{"formula": "N-decorated O vacancy near the interface of amorphous HfO₂ on amorphous InGa₃Zn₂O₈", "case": "depth in a-InGa₃Zn₂O₈ = 0.7 Å, relative to interface 1", "xc": "HISS", "remark": "one site in one model; shallow levels aren't counted; includes a wider rearrangement of the stack; a more oxidized form may be more stable", "stable charge state at the VBM of amorphous InGa₃Zn₂O₈ [e]": 5}